At the rev-vdW-DF2 level, the reaction Mo((CH3)3CN)(NH2)* → Mo((CH3)3CNH)(NH)* on Mo/N-terminated β-Mo2N(001) (remark: this method missed its lab check; the program warned about an electronic state; a much lower path may exist) shows an energy barrier for the surface reaction from the adsorbed initial state of 2.64 eV.